First-principles data

| compound | symmetry | functional | ρ_calc [g/cm3] | mean nearest-neighbour distance [Å] | unit-cell parameter a [Å] | average distance from the Zn site to its 12 nearest neighbors [Å] |
|---|---|---|---|---|---|---|
| ZnCNi3 | Pm-3m | PBEsol | 8.160 | 2.015 | 3.722 | 2.632 |